harmonic transition-state theory on RPBE//rev-vdW-DF2 predicts that the reaction Rh(EtCp)(cod)* → Rh(cod)* + (EtCp)* on Rh(211) precovered with 7.3 CO per nm² (1.78 nm² cell, cod: 1,5-cyclooctadiene) (remark: may be too fast, as any rise to the separated fragments isn't counted) has a log10(sr) at 300 °C, with sr the reactive sticking coefficient without blocking by the layer of -35.3.
harmonic transition-state theory on r2SCAN+rVV10//rev-vdW-DF2 predicts that the reaction Mo(CH2CHCH2)Cp(CO)2* → Mo(CH2CHCH2)Cp(CO)* + CO* on Mo(110) precovered with 9.1 CO per nm² (1.75 nm² cell) (remark: the same calculation in rev-vdW-DF2 missed its lab check on clean surfaces' barriers; any barrier to entering the layer is left out; may be too fast, as any rise to the separated fragments isn't counted) has a log10(sr) at 300 °C, with sr the reactive sticking coefficient without blocking by the layer of 0.0.